| Compound | Space group | Case | Functional | Remark | Result |
|---|---|---|---|---|---|
| IrHf2 | #227 | - | r2SCAN+SOC | doubtful: it includes the strain energy of another functional's geometry | formation energy -0.78 eV per atom |
| InCsBr3 | #139 | - | DFT-r2SCAN | - | lattice parameter a 8.149 Å; lattice parameter c 11.53 Å |
| Al5PAsSb3 | #160 | point defect V_{As}⁰, supercell of 40 atoms | DFT-HSE06 | - | calculated electronic gap between occupied and empty levels 0.000 eV |
| ordered In0.625Ga0.375As | #6 | - | DFT-r2SCAN | - | lattice parameter a 7.292 Å; lattice parameter b 4.196 Å; lattice parameter c 13.93 Å |
| CuNiTa(11-20) surface | #187 | t_film = 6.2 Å | DFT-PBEsol | - | work function Φ 4.89 eV |
| Zn2Ni6N | #123 | point defect Hg_{Zn}, 1 of 8 replaced | DFT (LDA) | doubtful: it includes the strain energy of another functional's geometry | substitution energy 1.06 eV |
| Mn5Si3-type Y5Si3 | - | point defect Na_{Y} (15-fold site), 1 of 20 replaced | DFT-HSE06 | - | average DOS within approximately ±0.4 eV of the Fermi level 0.422 states/eV per atom |
| Zn3Cu2Au3(10-10) surface | #189 | t_film = 12.1 Å | DFT-r2SCAN | - | work function Φ 4.47 eV |
| GaTl2LiF6 | #164 | - | r2SCAN+SOC | - | calculated Eg^dir 5.138 eV |
| CdAt2 | #166 | 2D sheet, 1L | r2SCAN+D3(BJ) | - | me* 0.41 m₀ |
| W2Ti2C3 | #12 | - | DFT-r2SCAN | - | V/N 11.2 Å³/atom |
| geikielite (TiMgO3) | #148 | point defect Te_{Ti}, 1 of 8 replaced | DFT-PBEsol | - | substitution energy 7.51 eV |